Calculated properties

MgIn2As2 (R-3m)
functional: DFT-r2SCAN
atomic volume: 24.9 A^3/atom

potassium lutetium sulfide (No. 166), at 1 GPa
functional: HSE06@PBE
calculated smallest valence-to-conduction band gap at the same k-point: 4.298 eV

ZnCdSn₂O₆ (No. 146)
functional: SCAN
atomic volume: 12.1 A^3/atom

SnSi₅C₆ (No. 8), +2.4% (001) biaxial strain
functional: GFN1-xTB (tight binding)
me*: 0.50 m₀

Cu₃Sb₂P₄ (No. 215)
functional: DFT-PBEsol
DOS within ~0.2 eV of EF: 0.510 states/eV per atom

antifluorite Na2Se (Fm-3m), +2% biaxial strain in the (110) plane, other dimensions held
functional: GW (G0W0 from PBE)
calculated bandgap energy: 3.37 eV

TaNb6N7 (R-3)
functional: optB88-vdW
DOS within ~0.4 eV of EF: 0.428 states/eV per atom

Al₂AsP (No. 216)
functional: PET-OMAD-S (machine-learned potential)
remark: without LO-TO splitting
highest phonon wavenumber at q = 0 (without LO–TO splitting): 410 1/cm

Cd₂SeTe (No. 156), +3% (0001) biaxial strain, out-of-plane dimension fixed
functional: DFT-PBE
remark: doubtful
E_strain: 14.20 meV per atom

NaAlNb2O6 (P4/mmm), at 10 GPa
functional: DFT-PBE
calculated bandgap energy: 0.00 eV

SrCaMn₂O₆ (No. 225)
functional: DFT-PBEsol
remark: not the ground state
net spin moment: 0.60 μ_B/atom

alpha-hafnium metal
functional: DFT-PBEsol
resistivity–mean free path product in the basal plane: 15.12 10⁻¹⁶ Ω m²
ρλ figure of merit for c-axis transport: 11.32 10⁻¹⁶ Ω m²